Calculated properties

GGA-PBEsol run on hydroxylated monoclinic HfO2(-111), with 2.3 terminal OH and 2.3 bridging OH per nm², band of the bend of OH bonded to two Hf (mixed with the motion of the slab's own bonds; the 5th highest in wavenumber of 5 such; one mode per cell) at the reacting site before the step O-H* + RuCp2 → O-Ru(C5H5)* + CpH, 1.3 nm² cell (remark: not checked against measurements) finished: IIR per cell (E ⊥ surface) = 32 km/mol
DD-PBE0 on HSE06 geometries run on quartz (SiO2) (space group P3221, no. 154), S_O-As_Si associate, charge 0, spin 1/2, about C1 symmetry, nucleus: As with 3 O at 1.75 to 1.79 Å and 1 S at 2.34 Å, part of the defect, 2.34 Å from the atom with the most spin finished: arsenic-75 quadrupolar coupling constant CQ = -122 MHz, ∫(ρ↑ − ρ↓) dV over the atom's Voronoi cell = 0.276 electrons